DFT results

binary-encounter-Bethe (BEB) theory on Hartree-Fock orbitals with an ωB97M-V threshold predicts that gaseous SiMe2(iBu) (name: isobutyldimethylsilicon) (remark: not checked against measurements) has an electron-impact TICS at 50 eV of 19.2 Å², an electron-impact TICS at 70 eV of 20.1 Å², an electron-impact TICS at 100 eV of 19.3 Å², an electron-impact TICS at 200 eV of 15.0 Å², an electron-impact TICS at 500 eV of 8.67 Å² and an electron-impact TICS at 1000 eV of 5.22 Å².
hybrid DFT (HSE06) gives a near-interfacial V_Si center in a SiO2-on-Si(111) stack (0.9 Å into the Si from interface 1, at a site bonded to 1 O + 3 Si, Fermi level at the VBM of Si, against Si) (remark: one site in one model; not checked against measurements) an E_form(q = -1) of 4.41 eV.
r²SCAN-D4/SMD//B3LYP-D4 with no outer waters gives the aqueous conversion of [Ni(C4H4O4)(H2O)5] (octahedral, triplet, ligand bound by 1 carboxyl O) to [Ni(C4H4O4)(H2O)4] (octahedral, triplet, ligand bound by 2 carboxyl O) (balanced by liquid water; ligand, in any protonation state: succinate) (remark: not checked against measurements) a change in standard Gibbs free energy at 25 °C of 13.1 kJ mol⁻¹.
DFT (r2SCAN) gives a Zn atom (neighbours O at 1.91, 1.95, 1.96 and 2.07 Å; nearest metal Zn at 2.96 Å) in a-In–Ga–Zn–O with cation ratio In:Ga:Zn = 2:2:1 (defect-free, quenched sample 8) (remark: not checked against measurements; a learned potential made the glass) a Zn 1s BE shift (initial state only) vs. mean Zn BE of the defect-free film of 0.11 eV.
transition-state theory on rev-vdW-DF2//r²SCAN+rVV10 gives TiCl4 adsorbed on a full inhibitor layer of acetic acid (bound by AcOH + OH* → C2H3O2* + H2O; 3.4 per nm²), less one molecule per cell, on OH-terminated amorphous SiO2 (4.1 OH nm⁻²) (1.45 nm² cell) (remark: not checked against measurements; one patch of a glass that a learned potential made; the slab has a lower form; with estimated vibrations) an Arrhenius activation energy for molecular desorption (250 °C) of 0.69 eV, a log10 of the first-order rate constant for molecular desorption in s⁻¹ at 150 °C of 8.7, a log10 of the first-order rate constant for molecular desorption in s⁻¹ at 250 °C of 10.3 and a log10 of the first-order rate constant for molecular desorption in s⁻¹ at 350 °C of 11.3.
HSE06 on r²SCAN+rVV10 geometries predicts that an unsupported 6-cation-layer HfO2 (010) slab cleaved from the monoclinic P21/c phase (at +1.5% biaxial strain, bare) (remark: this method missed its lab check; the k-mesh can miss a band edge) has an ionization energy from the bulk VBM averaged over both surfaces of 8.95 eV.
hybrid DFT (HSE06) gives polar orthorhombic (Pca21) ZrO2 with Si on 3.12% of the cation sites and uncompensated vacancies on 3.12% of the O sites (stress-free, one quasi-random Zr31SiO62 cell, single domain, axis 1 the long one and 3 along the polarization as counted from fluorite) (remark: not checked against measurements) a C11 of 329 GPa, a C22 of 375 GPa, a C33 of 366 GPa, a C23 of 126 GPa, a C13 of 97 GPa and a C12 of 127 GPa.
B2GP-PLYP-D3(BJ)//ωB97X-D3(BJ) gives the gas-phase electron-impact dissociative ionization SiF3(O2CH) + e⁻ → O2CH⁺ (rearranged) + SiF3 + 2e⁻ (remark: not checked against measurements) a thermodynamic energy threshold E_thr at 0 K of 12.89 eV.
r²SCAN+rVV10 gives CF4 adsorption on NH2- and H-covered Si(100)-2×1, one NH2 and one H per dimer, all NH2 on the same side of the row (coverage 0.85 per nm², intact) a deformation energy of the surface of 0.00 eV, an adsorbate deformation energy of 0.00 eV, an adsorbate-surface interaction energy relative to the deformed fragments of -0.18 eV, a nonlocal dispersion component of E_ads of -0.12 eV, a ΔE_ZPE on adsorption of 0.01 eV and an ω_max of the adsorbate (harmonic) of 1239 cm^-1.
DFT (r2SCAN) gives a Zn atom (bonded to 4 O; 3.67 Å from the defect) at an O vacancy (charge +2; the missing O was bonded to 1 In and 1 Ga; nearest metals In at 2.4 Å, Ga at 2.5 Å, In at 3.0 Å, Ga at 3.3 Å and Zn at 3.3 Å) in underdense amorphous InGaZnO4 of density 4.75 g/cm³ (remark: not checked against measurements; a learned potential made the glass; includes a lasting rearrangement of the glass; without the cell's charged background, about 0.2 eV higher per unit of positive charge; with the core hole its sign may differ) a Zn 1s BE shift (initial state only) vs. mean Zn BE of the defect-free film of -0.09 eV and an initial-state Zn 1s core-level shift (CLS) from the same atom's binding energy in the pristine structure of -0.13 eV.
rev-vdW-DF2 gives RhF4 adsorbed on Si-terminated MnP-type RhSi(011) (axes b < a < c) a shortest bond between an Rh atom of the adsorbate and an Rh atom of the surface of 2.62 angstrom, a minimum bond length from adsorbed-species rhodium to surface silicon of 2.89 angstrom, a minimum bond length from adsorbed-species fluorine to surface rhodium of 2.38 angstrom, a minimum bond length from adsorbed-species fluorine to surface silicon of 1.70 angstrom and a maximum Rh–F bond distance in the adsorbate of 2.18 angstrom.
PBEsol + Boltzmann transport with a constant mean free path predicts that LiPdAl2 in Fm-3m (r2SCAN structure) (remark: the same calculation in r2SCAN missed its lab check) has a Hall carrier density at 295 K from the absolute value of the average Hall coefficient of 2.75 ×10²² cm⁻³ and a 295 K Hall mobility per nm of MFP of 2.11 cm² V⁻¹ s⁻¹.
ωB97X-D3(BJ) gives gaseous MoSCl3 (name: trichlorosulfidomolybdenum) an interatomic distance d(Mo-S) of 2.054 angstrom, a min. Mo-Cl distance (centre to ligand) of 2.225 angstrom, a longest Mo(center)–Cl(ligand) distance of 2.234 angstrom, a narrowest Cl–Mo–Cl angle of 102 °, a largest chlorine–molybdenum–chlorine bond angle of 111 ° and a smallest Cl–Mo–S valence angle of 107 °.
rev-vdW-DF2//r²SCAN+rVV10 gives the reaction C3H9Si* + H2O → C3H10Si + OH* at a full inhibitor layer of chlorotrimethylsilane (bound by SiMe3Cl → SiC3H9* + Cl*; 2.0 per nm²) on clean (110) facet of W (1.48 nm² cell) (remark: r2SCAN+rVV10 missed its lab check on layers' densities and losses) a ΔEr for non-interacting reactants going to non-interacting products of 0.05 eV.
scalar-relativistic LDA predicts that an isolated pair of neutral Cr and Rh atoms (lowest electronic state found, relative to the separate atoms) (remark: not checked against measurements) has an E_int at R = 0.25 Å of 10967.5 eV, an E_int at R = 0.3 Å of 7127.3 eV, an E_int at R = 0.35 Å of 4771.3 eV, an E_int at R = 0.4 Å of 3326.4 eV, an E_int at R = 0.45 Å of 2382.1 eV and an E_int at R = 0.5 Å of 1748.6 eV.
r²SCAN+rVV10 + harmonic transition-state theory on rescaled rev-vdW-DF2 geometries and vibrations gives out-diffusion of nitrogen at the (0001) face of ruthenium (the most weakly bound atom of an adsorbed layer of 10.5 N atoms/nm² (6 per cell), with the others left on the surface, from its most stable site up to 2.15 Å deep to that on the surface) (remark: not checked against measurements) a log₁₀ rate constant (s⁻¹) at 200 °C of -1.7, a log₁₀ rate constant (s⁻¹) at 300 °C of 0.9 and a log₁₀ rate constant (s⁻¹) at 400 °C of 2.7.
ωB97M-V/C-PCM//B3LYP-D4 gives SiF3–OSi(OH)2F + H2O (aqueous Si–O cleavage, SiO2 cluster model) (3 further explicit waters, in pure water, associative path) (remark: this method missed its lab check) a relative Gibbs energy of the pre-reactive complex (25 °C, separated reactants as zero) of 7.5 kJ mol⁻¹, a ΔG of TS1 for Si-O bond formation at 25 °C with respect to the separate reactants of 18.1 kJ mol⁻¹, a relative free energy ΔG of the adduct IM1 at 25 °C (separated reactants taken as zero) of 7.0 kJ mol⁻¹, a ΔG(separated reactants → TS2) at 25 °C (H transfer) of 13.0 kJ mol⁻¹, a free energy of intermediate 2 (an adduct) with respect to the isolated reactants at 25 °C of 16.4 kJ mol⁻¹ and a Gibbs free energy of the third intermediate (adduct) relative to the separated reactants at 25 °C of 27.2 kJ mol⁻¹.
PBEsol on HSE06 geometries predicts that interstitial H in wurtzite GaN in P63mc (charge 0, spin 1/2, about C3v symmetry) (remark: this charge is never the stable one) has a combined contribution of all gallium atoms to the net spin magnetisation of 0.09 electrons, a combined contribution of all hydrogen atoms to the net spin magnetisation of 0.50 electrons and a combined contribution of all nitrogen atoms to the net spin magnetisation of 0.41 electrons.
r²SCAN-D4//ωB97X-D3(BJ) predicts that the gas-phase dissociative electron attachment e⁻ + GeCl2(NCMe) → GeCl(NCMe)⁻ (as loosely held pieces) + Cl (NCMe: acetonitrile) (remark: not checked against measurements) has a thermodynamic energy threshold E_thr at 0 K of 2.68 eV.
PBEsol ΔSCF on r²SCAN+rVV10 geometries predicts that a C atom (in C7H14HfN3; bonded to 3 H and N; one of 2 alike) of the adsorbed product of the step N-Hf(C5H5)(NMe2)2* + N2H4 → N-Hf(C5H5)(NMe2)(NHNH2)* + HNMe2 (earlier: HfCp(NMe2)3 binds at N-H and loses NMe2 as HNMe2) on β-Si3N4(0001) with 6.0 NH2 and 6.0 NH per nm² (coverage 0.67 per nm²) (remark: not checked against measurements; the product may have lower forms) has a ΔEB(C 1s) relative to C bound to one N and 3 H in gaseous (C5H5)Hf[N(CH3)2]3 of -1.15 eV.
transition-state theory on rev-vdW-DF2//r²SCAN+rVV10 (no better than guessing on published processes) gives the initial uptake of MoF6 with no inhibitor on pristine Co(0001) compared with an amorphous Si3N4 surface carrying 4.3 NH2 and 4.3 NH groups per nm² (precursor at 10 Pa) (remark: this method missed its lab check on sticking probabilities; first steps on ideal surfaces, not a film's selectivity; one patch of a glass that a learned potential made; the limits are for a further step that takes 1 s or no time; the slab has a lower form; this approach missed its lab check on selectivity; uptake on Co(0001) may be too high) a lower bound on the orders of magnitude by which uptake is faster on Co(0001) than on Si3N4 at 250 °C of -1.7, a lower bound on the orders of magnitude by which uptake is faster on Co(0001) than on Si3N4 at 400 °C of -3.9, a lower bound on the orders of magnitude by which uptake is faster on Co(0001) than on Si3N4 at 550 °C of -5.2, a log10(uptake rate on Co(0001) / uptake rate on Si3N4) at 250 °C, upper limit of 2.2, a log10(uptake rate on Co(0001) / uptake rate on Si3N4) at 400 °C, upper limit of 2.6 and a log10(uptake rate on Co(0001) / uptake rate on Si3N4) at 550 °C, upper limit of 2.7.
a collision-limit estimate on r²SCAN-D4//PBE0-D3(BJ) gives the gas-phase reaction LuI3 → LuI2 + I (remark: not checked against measurements) an upper-limit estimate of log10(k∞ / s⁻¹) at T = 200 °C of -23.7, an upper-limit estimate of log10(k∞ / s⁻¹) at T = 300 °C of -16.6 and an upper-limit estimate of log10(k∞ / s⁻¹) at T = 400 °C of -11.6.
harmonic transition-state theory on rev-vdW-DF2 predicts that the reaction MoCp(CO)2(NO)* → MoCp(CO)(NO)* + CO* on Mo(321) (remark: this method missed its lab check on barriers; the barrier may be too low, as DFT didn't follow the whole path; it probably has a faster way to split) has a log10(kf/s⁻¹) at 200 °C of 8.0, a log10(kf/s⁻¹) at 300 °C of 8.9, a log10(kf/s⁻¹) at 400 °C of 9.5, a log10 of the reverse rate constant in s⁻¹ at 300 °C, per site at unit coverages of 5.9 and a log10 of the reaction probability per gas-surface collision at 300 °C of 0.0.
r²SCAN ΔSCF on HSE06 geometries gives an Al atom (bonded to 3 O at 1.81 to 1.86 Å and 1 Hf at 2.99 Å; 1.6 Å from the defect's centre; 0.2 Å into the amorphous HfO2 from the interface) at an O vacancy (charge -1; spin moment 1 μB; 1.7 Å into the amorphous HfO2 from the interface) in a stack of amorphous Al2O3 with an amorphous HfO2 overlayer (remark: atoms' shifts narrowly missed their lab check; one small model of the interface; the mean of any spin-split line; includes a wider rearrangement of the stack; the frozen core made Al's shifts 12% off in test molecules; the band offset between the layers probably has the wrong sign) an aluminum 2p binding energy minus its average over the interior of the amorphous Al2O3 lacking the defect of -1.33 eV.
DFT-LDA gives tetragonal P42/nmc ZrO2 with Be substituting 3.12% of the cation sites and charge-compensating vacancies on 1.56% of the O sites (clamped to the polar phase's (001) plane at -2% biaxial strain, in its own lowest orientation, one quasi-random Zr31BeO63 cell) (remark: not checked against measurements) a tr(ε∞)/3 of 5.50.
PBE0-D3(BJ) predicts that the gas-phase reaction Te(NEt2)2 → TeH(NEt2) + EtN=CHMe (remark: not checked against measurements) has an enthalpy of reaction at 298 K of 54.1 kJ mol⁻¹ and a ΔS of reaction at T = 298 K and p = 1 bar of 200 J/(mol K).
PBE0-D3(BJ)//ωB97X-D3(BJ) gives the reactant complex of the gas-phase oxidative addition PtCl2(CO) + HCl → PtHCl3(CO) (singlet) (remark: not checked against measurements) a H(298 K) − ΣH(free reactants, 298 K) of -84.3 kJ mol⁻¹.
ωB97M-V//r²SCAN+rVV10 gives the reaction Mg(hfac)2* + 2 H* (on O) → Mg vacancy holding 2 H + Mg(hfac)2(g) at a top Mg atom (originally bonded to 5 O) on bare MgO(100) (1.41 nm² cell) (remark: not checked against measurements; a state may be metastable; crowded by its periodic images) a desorption energy (E_des) of the etch product of 3.13 eV.
hybrid DFT (HSE06) predicts that a Mo-for-Y substitution in yttrium aluminum nitride YAl3N4 in Cm (an ordered alloy, with the pure elements as reservoirs) (remark: a hybrid suits this metal reservoir poorly; not checked against measurements) has a formation energy with the Fermi level at midgap of 2.12 eV, a defect charge state q (EF at midgap) of 2 e, a defect formation energy of the +3 charge state for EF at the valence band edge of -2.63 eV, a defect formation energy of the +2 charge state for EF at the valence band edge of -1.62 eV, a defect formation energy of the +1 charge state for EF at the valence band edge of 0.30 eV and a defect formation energy of the 0 charge state for EF at the valence band edge of 3.19 eV.
r²SCAN on r²SCAN+rVV10 geometries gives a C atom (bonded to 3 H and N; one of 4 alike) of gaseous bis(tert-butylimido)bis(dimethylamido)tungsten (W(NtBu)2(NMe2)2) (isolated molecule) a net Bader charge of the carbon atom in the ground state of 0.39 e and a net Bader charge of the core-ionized carbon atom, core-hole charge included of -0.76 e.
PBE0-D3(BJ)/SMD//B3LYP-D4 predicts that the HF-aided aqueous reaction of water with the SiO2 model cluster SiF3-OSi(OH)3 that breaks the Si–O bond (3 further explicit waters, etchant at 1 mol/L, associative path) (remark: this method missed its lab check) has a G(product complex) − G(separated reactants) at 25 °C of 26.5 kJ mol⁻¹.
ωB97M-V/SMD//B3LYP-D4 with no outer waters predicts that [Ni(C6H4NO2)(H2O)4]⁺ in aqueous solution (octahedral, triplet, ligand bound by 1 carboxyl O and 1 ring N; ligand, in any protonation state: picolinate) has a q_IAO(Ni) of 1.38 e, an intrinsic atomic orbital charge on the picolinate ligand of -0.74 e, an average intrinsic atomic orbital (IAO) charge per coordinated water molecule of 0.09 e, a highest IAO charge on any H atom of 0.434 e and an atomic spin population of nickel of 1.76.